LaNiZnGe (R3m) | r2SCAN | E_f: -0.50 eV atom⁻¹